First-principles data

In2Ga3P2Bi3 (R3m)
functional: WC
density of states within about 0.2 eV of the Fermi level: 0.106 states/eV per atom